formula  symmetry  method  maximum local magnetic moment [Bohr magnetons]  magnetization [T]  spin polarization ratio at the Fermi energy (absolute value) [%]  magnetic energy difference ΔE = E_other − EFM (lowest-energy other order) [meV per magnetic atom]
hexagonal BeRu3  P6_3/mmc, hexagonal  r²SCAN  0.42  0.00  0.00  -4